Simulation summary

According to DFT (r2SCAN), Y12Fe6Ge (Im-3) has a mean Bader basin volume V_Bader of Y of 20.7 Å^3, a mean Bader basin volume V_Bader of Fe of 27.7 Å^3 and a mean Bader basin volume V_Bader of Ge of 43.1 Å^3.
According to DFT (r2SCAN), Ba8MgZn2 (C2/m) has a mean Bader basin volume V_Bader of Ba of 42.7 Å^3, a mean Bader basin volume V_Bader of Mg of 67.4 Å^3 and a mean Bader basin volume V_Bader of Zn of 54.7 Å^3.
At the DFT (r2SCAN) level, half-Heusler MgNiBi (F-43m) shows a mean Bader basin volume V_Bader of Mg of 6.5 Å^3, a mean Bader basin volume V_Bader of Ni of 20.1 Å^3 and a mean Bader basin volume V_Bader of Bi of 33.0 Å^3.
At the DFT (r2SCAN) level, ScFePd4Ga2 (P4/mmm) shows a mean Bader basin volume V_Bader of Sc of 9.8 Å^3, a mean Bader basin volume V_Bader of Fe of 11.0 Å^3, a mean Bader basin volume V_Bader of Pd of 18.1 Å^3 and a mean Bader basin volume V_Bader of Ga of 13.4 Å^3.
According to r2SCAN+rVV10, ZnPt(NH3)4(C2O4)2·4H2O (Immm) has a mean Bader basin volume V_Bader of N of 14.9 Å^3, a mean Bader basin volume V_Bader of H of 2.5 Å^3, a mean Bader basin volume V_Bader of Zn of 8.6 Å^3, a mean Bader basin volume V_Bader of Pt of 24.5 Å^3, a mean Bader basin volume V_Bader of C of 5.4 Å^3 and a mean Bader basin volume V_Bader of O of 17.5 Å^3.
At the DFT (r2SCAN) level, Al6MnRu5 (Cmmm) shows a mean Bader basin volume V_Bader of Mn of 13.5 Å^3, a mean Bader basin volume V_Bader of Ru of 22.9 Å^3 and a mean Bader basin volume V_Bader of Al of 5.5 Å^3.
According to DFT (r2SCAN), Cu4Pt3 (Imm2) has a mean Bader basin volume V_Bader of Pt of 16.5 Å^3 and a mean Bader basin volume V_Bader of Cu of 10.8 Å^3.
According to r2SCAN+rVV10, C12H15ClN2O5 (P-1) has a mean Bader basin volume V_Bader of C of 9.7 Å^3, a mean Bader basin volume V_Bader of H of 4.0 Å^3, a mean Bader basin volume V_Bader of O of 17.4 Å^3, a mean Bader basin volume V_Bader of N of 15.4 Å^3 and a mean Bader basin volume V_Bader of Cl of 28.9 Å^3.
According to r2SCAN+U, SrBiPuO6 (P-31c) has a mean Bader basin volume V_Bader of Sr of 18.3 Å^3, a mean Bader basin volume V_Bader of Bi of 18.8 Å^3, a mean Bader basin volume V_Bader of Pu of 13.2 Å^3 and a mean Bader basin volume V_Bader of O of 16.4 Å^3.
According to DFT (r2SCAN), Ag2CaS4Ti (I-42m) has a mean Bader basin volume V_Bader of Ag of 22.6 Å^3, a mean Bader basin volume V_Bader of Ca of 15.6 Å^3, a mean Bader basin volume V_Bader of Ti of 10.4 Å^3 and a mean Bader basin volume V_Bader of S of 30.7 Å^3.
At the DFT (r2SCAN) level, Ag2GeSe4Zn (I-4) shows a mean Bader basin volume V_Bader of Ag of 23.5 Å^3, a mean Bader basin volume V_Bader of Zn of 14.9 Å^3, a mean Bader basin volume V_Bader of Ge of 16.2 Å^3 and a mean Bader basin volume V_Bader of Se of 30.2 Å^3.
According to DFT (r2SCAN), Ag2GeS4Sb (Pmn21) has a mean Bader basin volume V_Bader of Ag of 21.7 Å^3, a mean Bader basin volume V_Bader of Ge of 13.7 Å^3, a mean Bader basin volume V_Bader of Sb of 28.2 Å^3 and a mean Bader basin volume V_Bader of S of 26.2 Å^3.
According to DFT (r2SCAN), Ca2IrSi2 (P4/mbm) has a mean Bader basin volume V_Bader of Ca of 13.3 Å^3, a mean Bader basin volume V_Bader of Ir of 28.9 Å^3 and a mean Bader basin volume V_Bader of Si of 20.7 Å^3.
According to DFT (r2SCAN), IrNi6Zn2 (C2/m) has a mean Bader basin volume V_Bader of Ni of 11.2 Å^3, a mean Bader basin volume V_Bader of Ir of 15.2 Å^3 and a mean Bader basin volume V_Bader of Zn of 11.2 Å^3.
According to DFT (r2SCAN), MoNbTa2 (P4/mmm) has a mean Bader basin volume V_Bader of Ta of 17.1 Å^3, a mean Bader basin volume V_Bader of Nb of 17.1 Å^3 and a mean Bader basin volume V_Bader of Mo of 18.0 Å^3.
According to DFT (r2SCAN), Nb6BiSb (Pm-3) has a mean Bader basin volume V_Bader of Nb of 17.2 Å^3, a mean Bader basin volume V_Bader of Bi of 23.9 Å^3 and a mean Bader basin volume V_Bader of Sb of 23.4 Å^3.